Calculated properties

When Al3 Cu12 Ti1 (space group Fmm2) (-0.5% uniaxial strain along [100]) is calculated with DFT (r2SCAN), the lattice parameter along the a axis is 8.390 Å, the b-axis length is 10.23 Å, the unit cell dimension c is 9.066 Å, the ρ_calc is 7.608 g/cc, the average nearest-neighbor distance is 2.525 Å and the minimum distance from Cu to its nearest neighbors is 2.509 Å.
When MgCd3O4 (space group Pmmm) (+3% biaxial strain in the (001) plane) is calculated with BLYP, the N(E) within ~0.2 eV of E_F is 0.063 states/eV per atom.
We ran DFT-PBEsol on Ti9Hg3CN2 (space group P-3m1) and found that its N(E) within ~0.4 eV of E_F is 0.816 states/eV per atom.
We ran DFT (LDA) on InGaAl5Sb7 (space group R3m) and found that its calculated band gap E_g is 0.19 eV.